Calculated properties

crystal	case	functional	result
first transition state in the aqueous cleavage of the Ge-N bond of Ge(OH)3-NHGeH3 (a cluster model of germanium oxynitride) by HF2⁻	3 further explicit waters, etchant at 1 mol/L, associative path; at this point: Ge-F forms	B3LYP-D4/C-PCM	Ge-N distance (bond to the leaving group) 1.918 Å; magnitude of the imaginary frequency 117 cm-1; Ge-F distance (forming bond) 2.478 Å; angle between the forming bond and the bond to the leaving group 74 degrees
fifth transition state in the aqueous cleavage of the Ge-N bond of Ge(OH)3-NH2 (a cluster model of the oxidised surface of a nitride of Ge) by H2O2 (keeping its O-O bond)	3 further explicit waters, etchant at 1 mol/L, associative path; at this point: Ge-N breaks	B3LYP-D4/C-PCM	Ge-N distance (bond to the leaving group) 2.956 Å; magnitude of the imaginary frequency 140 cm-1
first intermediate in the aqueous cleavage of the Ge-N bond of Ge(OH)3-NHGeH3 (a cluster model of germanium oxynitride) by F⁻	3 further explicit waters, etchant at 1 mol/L, associative path; at this point: adduct	B3LYP-D4/C-PCM	Ge-N distance (bond to the leaving group) 1.846 Å; Ge-F distance (new bond) 1.967 Å; angle between the new bond and the bond to the leaving group 87 degrees
the second transition state in the aqueous cleavage of the Ge-N bond of Ge(OH)3-NH2 (a cluster model of the oxidised surface of a nitride of Ge) by H2O2 (keeping its O-O bond)	3 further explicit waters, etchant at 1 mol/L, associative path; at this point: Ge-O forms	B3LYP-D4/C-PCM	Ge-N distance (bond to the leaving group) 1.993 Å; magnitude of the imaginary frequency 50 cm-1; Ge-O distance (forming bond) 3.019 Å; angle between the forming bond and the bond to the leaving group 172 degrees